DFT results

With HSE06 on r2SCAN geometries, we obtain for a Zn atom (neighbours O at 1.96, 1.96 and 2.01 Å; nearest metal Zn at 2.65 Å; 1.84 Å from the defect) with the most spin in its sphere at an O vacancy (charge +1; the missing O was bonded to 3 In and 1 Zn; nearest metals Zn at 1.8 Å, In at 2.1 Å, In at 2.2 Å, In at 2.8 Å and Zn at 3.0 Å) in amorphous 5:1:3 indium-gallium-zinc oxide (remark: not checked against measurements; a learned potential made the glass; it may ionize in a larger cell; the isotropic part lacks core polarization; this form is never the stable one in HSE06) an isotropic value of the ⁶⁷Zn hyperfine A tensor of 249 MHz, a smallest-magnitude principal value of the ⁶⁷Zn hyperfine tensor of 241 MHz, a zinc-67 principal hyperfine parameter A of intermediate magnitude of 243 MHz and a principal ⁶⁷Zn HFCC (largest in magnitude) of 264 MHz.

With LAK on r2SCAN geometries, we obtain for a Zn atom (neighbours O at 1.83, 1.91 and 1.96 Å; nearest metal Zn at 2.94 Å; 2.34 Å from the defect) at an O vacancy (charge +1; the missing O was bonded to 5 Zn; nearest metals Zn at 2.2 Å, Zn at 2.2 Å, Zn at 2.3 Å, Zn at 2.4 Å and Zn at 2.7 Å) in a-GaZnO (Ga:Zn = 1:5) (remark: not checked against measurements; a learned potential made the glass; it may ionize in a larger cell; the isotropic part lacks core polarization; this form is never the stable one in HSE06) an isotropic value of the ⁶⁷Zn hyperfine A tensor of 5.5 MHz, a smallest-magnitude principal value of the ⁶⁷Zn hyperfine tensor of 2.3 MHz, a zinc-67 principal hyperfine parameter A of intermediate magnitude of 4.5 MHz and a principal ⁶⁷Zn HFCC (largest in magnitude) of 9.6 MHz.

With HSE06 on r2SCAN geometries, we obtain for a Zn atom (neighbours O at 1.92, 1.97, 1.99 and 2.03 Å; H at 2.02 Å; nearest metal Zn at 2.94 Å; 2.02 Å from the defect) at interstitial H (charge 0; as H on metal; nearest metals Zn at 1.8 Å, Zn at 2.0 Å, In at 2.4 Å, Zn at 2.6 Å and In at 3.0 Å) in amorphous In-Ga-Zn oxide (In:Ga:Zn = 1:1:4) (remark: a learned potential made the glass; the structure isn't a minimum in HSE06; the isotropic part lacks core polarization; this form is never the stable one in HSE06) an isotropic value of the ⁶⁷Zn hyperfine A tensor of -25.5 MHz, a smallest-magnitude principal value of the ⁶⁷Zn hyperfine tensor of -18.0 MHz, a zinc-67 principal hyperfine parameter A of intermediate magnitude of -28.4 MHz and a principal ⁶⁷Zn HFCC (largest in magnitude) of -30.3 MHz.

Calculations on a Zn atom (neighbours O at 1.91, 1.97, 2.03, 2.09 and 2.47 Å; nearest metal In at 2.91 Å; 4.85 Å from the defect) at an O vacancy (charge +1; the missing O was bonded to 2 In and 1 Ga; nearest metals In at 1.7 Å, Ga at 1.8 Å, In at 2.5 Å, Ga at 2.9 Å and Zn at 3.0 Å) in amorphous In-Ga-Zn oxide (In:Ga:Zn = 2:3:1) with DFT (r2SCAN) (remark: not checked against measurements; a learned potential made the glass; the isotropic part lacks core polarization; this form is never the stable one in HSE06) yield an isotropic value of the ⁶⁷Zn hyperfine A tensor of 15.1 MHz, a smallest-magnitude principal value of the ⁶⁷Zn hyperfine tensor of 14.0 MHz, a zinc-67 principal hyperfine parameter A of intermediate magnitude of 14.4 MHz and a principal ⁶⁷Zn HFCC (largest in magnitude) of 16.9 MHz.

With HSE06 on r2SCAN geometries, we obtain for a Zn atom (neighbours O at 1.87, 1.91 and 2.07 Å; nearest metal In at 2.93 Å; 2.19 Å from the defect) at an O vacancy (charge +1; the missing O was bonded to 2 In, 1 Ga and 1 Zn; nearest metals In at 2.1 Å, Zn at 2.2 Å, In at 2.4 Å, Ga at 3.0 Å and Zn at 3.1 Å) in amorphous 1:3:2 indium-gallium-zinc oxide (remark: not checked against measurements; a learned potential made the glass; the isotropic part lacks core polarization; this form is never the stable one in HSE06) an isotropic value of the ⁶⁷Zn hyperfine A tensor of 175 MHz, a smallest-magnitude principal value of the ⁶⁷Zn hyperfine tensor of 166 MHz, a zinc-67 principal hyperfine parameter A of intermediate magnitude of 168 MHz and a principal ⁶⁷Zn HFCC (largest in magnitude) of 190 MHz.

Calculations on a Zn atom (neighbours O at 1.98, 2.00, 2.02 and 2.04 Å; H at 1.77 Å; nearest metal Zn at 3.00 Å; 1.77 Å from the defect) at an O vacancy holding two H (charge +1; as two H on metals; the missing O was bonded to 4 Zn; nearest metals Zn at 1.7 Å, Zn at 2.0 Å, Zn at 2.5 Å, Zn at 3.2 Å and Zn at 3.5 Å) in amorphous In-Zn oxide (In:Zn = 1:3) with HSE06 on r2SCAN geometries (remark: a learned potential made the glass; the structure isn't a minimum in HSE06; the isotropic part lacks core polarization; this form is never the stable one in HSE06) yield an isotropic value of the ⁶⁷Zn hyperfine A tensor of -66.1 MHz, a smallest-magnitude principal value of the ⁶⁷Zn hyperfine tensor of -53.1 MHz, a zinc-67 principal hyperfine parameter A of intermediate magnitude of -64.0 MHz and a principal ⁶⁷Zn HFCC (largest in magnitude) of -81.4 MHz.

Calculations on a Zn atom (neighbours O at 2.01, 2.06, 2.07, 2.10 and 2.46 Å; nearest metal In at 3.05 Å; 1.76 Å from the defect) at an O vacancy (charge +1; the missing O was bonded to 2 In and 2 Zn; nearest metals Zn at 1.8 Å, In at 2.0 Å, Zn at 2.1 Å, In at 2.4 Å and Ga at 3.4 Å) in non-crystalline InGaZnO<sub>4</sub> formed by cooling at 270 kelvin per picosecond with DFT (r2SCAN) (remark: not checked against measurements; a learned potential made the glass; it may ionize in a larger cell; the isotropic part lacks core polarization; this form is never the stable one in HSE06) yield an isotropic value of the ⁶⁷Zn hyperfine A tensor of 67.4 MHz, a smallest-magnitude principal value of the ⁶⁷Zn hyperfine tensor of 63.0 MHz, a zinc-67 principal hyperfine parameter A of intermediate magnitude of 66.3 MHz and a principal ⁶⁷Zn HFCC (largest in magnitude) of 72.9 MHz.

With DFT (r2SCAN), we obtain for a Zn atom (neighbours O at 1.97, 1.99, 2.13 and 2.17 Å; H at 1.76 Å; nearest metal Zn at 2.92 Å; 1.76 Å from the defect) at interstitial H (charge 0; as H on metal; nearest metals Zn at 1.7 Å, Zn at 1.8 Å, In at 3.0 Å, In at 3.1 Å and Zn at 3.2 Å) in a-InZnO (In:Zn = 1:1) (remark: a learned potential made the glass; the structure isn't a minimum in HSE06; the isotropic part lacks core polarization; this form is never the stable one in HSE06) an isotropic value of the ⁶⁷Zn hyperfine A tensor of -25.5 MHz, a smallest-magnitude principal value of the ⁶⁷Zn hyperfine tensor of -7.8 MHz, a zinc-67 principal hyperfine parameter A of intermediate magnitude of -27.5 MHz and a principal ⁶⁷Zn HFCC (largest in magnitude) of -41.2 MHz.

With HSE06 on r2SCAN geometries, we obtain for a Zn atom (neighbours O at 1.90, 1.96, 2.00 and 2.22 Å; nearest metal Zn at 3.02 Å; 2.61 Å from the defect) at interstitial H (charge 0; as H on metal; nearest metals Ga at 1.8 Å, Zn at 2.6 Å, Zn at 2.7 Å, Ga at 2.7 Å and In at 3.1 Å) in amorphous 5:1:6 indium-gallium-zinc oxide (remark: a learned potential made the glass; the isotropic part lacks core polarization; this form is never the stable one in HSE06) an isotropic value of the ⁶⁷Zn hyperfine A tensor of -11.4 MHz, a smallest-magnitude principal value of the ⁶⁷Zn hyperfine tensor of -11.1 MHz, a zinc-67 principal hyperfine parameter A of intermediate magnitude of -11.4 MHz and a principal ⁶⁷Zn HFCC (largest in magnitude) of -11.7 MHz.

Calculations on a Zn atom (neighbours O at 1.89, 1.95, 1.97 and 2.08 Å; nearest metal Ga at 3.04 Å; 4.85 Å from the defect) at an O vacancy (charge +1; the missing O was bonded to 2 Ga and 2 Zn; nearest metals Ga at 1.7 Å, Zn at 2.4 Å, Zn at 2.7 Å, Ga at 2.9 Å and Zn at 3.3 Å) in amorphous Ga-Zn oxide (Ga:Zn = 1:2) with LAK on r2SCAN geometries (remark: not checked against measurements; a learned potential made the glass; it may ionize in a larger cell; the isotropic part lacks core polarization; this form is never the stable one in HSE06) yield an isotropic value of the ⁶⁷Zn hyperfine A tensor of 11.4 MHz, a smallest-magnitude principal value of the ⁶⁷Zn hyperfine tensor of 10.6 MHz, a zinc-67 principal hyperfine parameter A of intermediate magnitude of 11.2 MHz and a principal ⁶⁷Zn HFCC (largest in magnitude) of 12.5 MHz.

Calculations on a Zn atom (neighbours O at 1.85, 1.88 and 1.92 Å; nearest metal Zn at 2.89 Å; 4.51 Å from the defect) at an O vacancy (charge +1; the missing O was bonded to 2 Ga and 1 Zn; nearest metals Ga at 1.7 Å, Ga at 1.7 Å, Zn at 2.0 Å, Zn at 3.1 Å and Zn at 3.5 Å) in amorphous 1:3:6 indium-gallium-zinc oxide with DFT (r2SCAN) (remark: not checked against measurements; a learned potential made the glass; the isotropic part lacks core polarization; this form is never the stable one in HSE06) yield an isotropic value of the ⁶⁷Zn hyperfine A tensor of 16.3 MHz, a smallest-magnitude principal value of the ⁶⁷Zn hyperfine tensor of 15.5 MHz, a zinc-67 principal hyperfine parameter A of intermediate magnitude of 16.0 MHz and a principal ⁶⁷Zn HFCC (largest in magnitude) of 17.5 MHz.

Calculations on a Zn atom (neighbours O at 1.91, 1.92 and 1.95 Å; nearest metal Zn at 2.69 Å; 2.02 Å from the defect) at an O vacancy (charge +1; the missing O was bonded to 1 In and 4 Zn; nearest metals Zn at 2.0 Å, Zn at 2.0 Å, Zn at 2.0 Å, In at 2.5 Å and Zn at 2.7 Å) in a-InZnO (In:Zn = 1:5) with LAK on r2SCAN geometries (remark: not checked against measurements; a learned potential made the glass; it may ionize in a larger cell; the isotropic part lacks core polarization; this form is never the stable one in HSE06) yield an isotropic value of the ⁶⁷Zn hyperfine A tensor of 112 MHz, a smallest-magnitude principal value of the ⁶⁷Zn hyperfine tensor of 103 MHz, a zinc-67 principal hyperfine parameter A of intermediate magnitude of 105 MHz and a principal ⁶⁷Zn HFCC (largest in magnitude) of 128 MHz.

Calculations on a Zn atom (neighbours O at 1.91, 1.91, 1.95 and 2.48 Å; nearest metal Ga at 3.02 Å; 4.51 Å from the defect) at an O vacancy (charge +1; the missing O was bonded to 3 Ga; nearest metals Ga at 1.7 Å, Ga at 1.8 Å, Ga at 2.3 Å, Ga at 3.4 Å and Ga at 3.4 Å) in a-GaZnO (Ga:Zn = 5:1) with HSE06 on r2SCAN geometries (remark: not checked against measurements; a learned potential made the glass; the isotropic part lacks core polarization; this form is never the stable one in HSE06) yield an isotropic value of the ⁶⁷Zn hyperfine A tensor of 10.8 MHz, a smallest-magnitude principal value of the ⁶⁷Zn hyperfine tensor of 9.7 MHz, a zinc-67 principal hyperfine parameter A of intermediate magnitude of 10.6 MHz and a principal ⁶⁷Zn HFCC (largest in magnitude) of 12.0 MHz.

With HSE06 on r2SCAN geometries, we obtain for a Zn atom (neighbours O at 1.89, 1.93 and 1.94 Å; nearest metal Zn at 2.92 Å; 1.82 Å from the defect) at an O vacancy (charge +1; the missing O was bonded to 1 In, 1 Ga and 2 Zn; nearest metals Zn at 1.8 Å, In at 2.0 Å, Zn at 2.3 Å, Ga at 2.5 Å and Zn at 3.2 Å) in amorphous In-Ga-Zn oxide (In:Ga:Zn = 1:1:2) (remark: not checked against measurements; a learned potential made the glass; it may ionize in a larger cell; the isotropic part lacks core polarization; this form is never the stable one in HSE06) an isotropic value of the ⁶⁷Zn hyperfine A tensor of 149 MHz, a smallest-magnitude principal value of the ⁶⁷Zn hyperfine tensor of 142 MHz, a zinc-67 principal hyperfine parameter A of intermediate magnitude of 143 MHz and a principal ⁶⁷Zn HFCC (largest in magnitude) of 163 MHz.

With HSE06 on r2SCAN geometries, we obtain for a Zn atom (neighbours O at 1.96, 1.96 and 1.99 Å; nearest metal Zn at 2.95 Å; 1.91 Å from the defect) with the most spin in its sphere at an O vacancy (charge +1; the missing O was bonded to 2 Ga and 1 Zn; nearest metals Zn at 1.9 Å, Ga at 2.1 Å, Ga at 2.3 Å, Ga at 3.2 Å and Zn at 3.2 Å) in amorphous Ga-Zn oxide (Ga:Zn = 1:1) (remark: not checked against measurements; a learned potential made the glass; it may ionize in a larger cell; the isotropic part lacks core polarization; this form is never the stable one in HSE06) an isotropic value of the ⁶⁷Zn hyperfine A tensor of 440 MHz, a smallest-magnitude principal value of the ⁶⁷Zn hyperfine tensor of 430 MHz, a zinc-67 principal hyperfine parameter A of intermediate magnitude of 431 MHz and a principal ⁶⁷Zn HFCC (largest in magnitude) of 459 MHz.

With DFT (r2SCAN), we obtain for a Zn atom (neighbours O at 1.88, 1.93 and 1.93 Å; nearest metal Ga at 3.09 Å; 2.0 Å from the defect) at an O vacancy (charge +1; the missing O was bonded to 1 In, 1 Ga and 1 Zn; nearest metals Ga at 2.0 Å, Zn at 2.0 Å, In at 2.9 Å, Ga at 3.1 Å and Ga at 3.2 Å) in amorphous In-Ga-Zn oxide (In:Ga:Zn = 1:2:1) (remark: not checked against measurements; a learned potential made the glass; the isotropic part lacks core polarization; this form is never the stable one in HSE06) an isotropic value of the ⁶⁷Zn hyperfine A tensor of 105 MHz, a smallest-magnitude principal value of the ⁶⁷Zn hyperfine tensor of 97.0 MHz, a zinc-67 principal hyperfine parameter A of intermediate magnitude of 99.0 MHz and a principal ⁶⁷Zn HFCC (largest in magnitude) of 118 MHz.

Calculations on a Zn atom (neighbours O at 1.86 and 1.89 Å; nearest metal Zn at 2.65 Å; 2.22 Å from the defect) with the most spin in its sphere at an O vacancy holding one H (charge 0; as H on metal; the missing O was bonded to 1 In and 3 Zn; nearest metals Zn at 2.0 Å, Zn at 2.2 Å, Zn at 2.3 Å, In at 2.4 Å and Zn at 2.7 Å) in a-InZnO (In:Zn = 1:2) with LAK on r2SCAN geometries (remark: not checked against measurements; a learned potential made the glass; it may ionize in a larger cell; the isotropic part lacks core polarization; this form is never the stable one in HSE06) yield an isotropic value of the ⁶⁷Zn hyperfine A tensor of 285 MHz, a smallest-magnitude principal value of the ⁶⁷Zn hyperfine tensor of 271 MHz, a zinc-67 principal hyperfine parameter A of intermediate magnitude of 278 MHz and a principal ⁶⁷Zn HFCC (largest in magnitude) of 305 MHz.